Si-for-C substitution in the near-interface region of the SiO₂/4H-SiC(11-20) stack, 3.7 Å into the 4H-SiC from interface 2, at a site bonded to 4 Si
functional: TASK
remark: one site in one model; includes a wider rearrangement of the stack; not converged with the cell's size; its depth differs with its charge; the same calculation in HSE06 missed its lab check
Fermi level above the 4H-SiC VBM at which charge states +4 and +3 have equal formation energy: 0.58 eV
Fermi level above the 4H-SiC VBM at which charge states +3 and +2 have equal formation energy: 0.62 eV
Fermi level above the 4H-SiC VBM at which charge states +2 and 0 have equal formation energy: 1.35 eV